Simulation summary

1. Sc2AlN3 [Immm], (001) facet, 4.6 Å thick: GGA-PBE (remark: doubtful: it includes the strain energy of another functional's geometry) surface energy γ 2.88 J/m²
2. FeB-type TiSi [Pnma], (100) facet, 9.7 Å thick: GGA-PBE (remark: doubtful: it includes the strain energy of another functional's geometry) surface energy γ 2.38 J/m²
3. TiNbAlC [P-6m2], (11-20) surface, 6.2 Å film: r²SCAN (remark: doubtful: it includes the strain energy of another functional's geometry) surface energy γ 2.65 J/m²
4. ScAl2In3N6 [C2/m], (010) surface, 9.4 Å film: vdW-DF2 (remark: doubtful: it includes the strain energy of another functional's geometry) surface energy γ 1.52 J/m²
5. rhombohedral GeTe, (11-20) facet, 16.9 Å thick: GGA-PBE surface energy γ 0.25 J/m²
6. rutile-type CaBr2 [P4_2/mnm], (001) facet, 4.4 Å thick: GGA-PBE surface energy γ 0.17 J/m²
7. bcc Fe [Im-3m], (111) surface, 8.9 Å film: GGA-PBEsol surface energy γ 3.21 J/m² [expt.: Fe (Im-3m): mean surface energy 1.95 J/m² (in ultra high vacuum or helium)]
8. 1H-CaAlSi [P-6m2], (11-20) surface, 6.3 Å film: r²SCAN (remark: doubtful: it includes the strain energy of another functional's geometry) surface energy γ 1.11 J/m²
9. Cs2SnI6 [Fm-3m], (111) facet, 6.7 Å thick: GGA-PBE (remark: doubtful: it includes the strain energy of another functional's geometry) surface energy γ 0.07 J/m²
10. VCoSi [F-43m], (110) facet, 9.5 Å thick: PET-OMat-S (machine-learned potential) surface energy γ 2.52 J/m²
11. chalcopyrite CuInS2 [I-42d], (110) facet, 3.9 Å thick: GGA-PBEsol (remark: doubtful: it includes the strain energy of another functional's geometry) surface energy γ 0.52 J/m²
12. BaZnPF [P4/nmm], (100) facet, 8.3 Å thick: PET-MAD-S 1.6+D3(BJ) (machine-learned potential) surface energy γ 0.87 J/m²
13. MgTiAgTl [F-43m], (110) facet, 9.6 Å thick: r²SCAN surface energy γ 0.91 J/m²
14. 2H-GaSb, (11-20) facet, 4.3 Å thick: PBEsol+D3 (remark: doubtful: it includes the strain energy of another functional's geometry) surface energy γ 0.61 J/m²
15. Pt2Pd4GeSi2 [Amm2], (110) surface, 6.9 Å film: GGA-PBEsol (remark: doubtful: it includes the strain energy of another functional's geometry) surface energy γ 1.76 J/m²
16. zinc-blende HgSe [F-43m], (110) surface, 19.9 Å film: MACE-MPA-0 (machine-learned potential) surface energy γ 0.13 J/m²
17. PdNiSi2 [P2_1/m], (001) facet, 17.8 Å thick: GGA-PBE surface energy γ 1.63 J/m²
18. In2GaAs2Sb [Imm2], (010) facet, 6.4 Å thick: GGA-PBEsol surface energy γ 0.59 J/m²
19. rhombohedral CdSnO3, (0001) facet, 4.9 Å thick: GGA-PBE (remark: doubtful: it includes the strain energy of another functional's geometry) surface energy γ 0.69 J/m²
20. MoPb2 [P6_422], (0001) facet, 5.0 Å thick: GGA-PBEsol surface energy γ 0.24 J/m²
21. FeRu3 [P6_3/mmc], (0001) facet, 4.2 Å thick: DFT-LDA (remark: doubtful: it includes the strain energy of another functional's geometry) surface energy γ 3.08 J/m²
22. orthorhombic PtSi [Pnma], (001) surface, 14.8 Å film: GGA-PBEsol surface energy γ 1.72 J/m²
23. NiCu2Al4 [R3m], (11-20) facet, 4.1 Å thick: GGA-PBE surface energy γ 1.24 J/m²
24. IrCuAl2 [Cmme], (110) facet, 8.7 Å thick: rev-vdW-DF2 (remark: doubtful: it includes the strain energy of another functional's geometry) surface energy γ 1.82 J/m²
25. GeSb [Fm-3m], (001) facet, 14.3 Å thick: DFT-LDA surface energy γ 0.48 J/m²
26. Cu [Fm-3m], (001) surface, 10.7 Å film: PBE+D3(BJ) surface energy γ 2.36 J/m² [expt.: Cu (Fm-3m): mean surface energy 1.65 J/m² (solid-vapor)]
27. PdNi [R-3m], (10-11) facet, 4.6 Å thick: GGA-PBE surface energy γ 1.58 J/m²
28. GaAlPSb [R3m], (11-20) surface, 4.1 Å film: PET-MAD-S 1.6 (machine-learned potential) surface energy γ 0.64 J/m²
29. MnP-type MoAs, (100) facet, 12.1 Å thick: r²SCAN (remark: doubtful: it includes the strain energy of another functional's geometry) surface energy γ 2.17 J/m²
30. ordered ZnS0.25Se0.75 [R3m], (11-20) facet, 5.9 Å thick: GGA-PBEsol surface energy γ 0.46 J/m²
31. AuPS4 [I-4], (100) facet, 13.1 Å thick: GGA-PBEsol (remark: doubtful: it includes the strain energy of another functional's geometry) surface energy γ -0.14 J/m²
32. brookite TiO2 [Pbca], (010) facet, 13.8 Å thick: Buckingham (force field) surface energy γ 2.18 J/m² [expt.: TiO2 (brookite, Pbca): mean surface energy 1 J/m² (calorimetry)]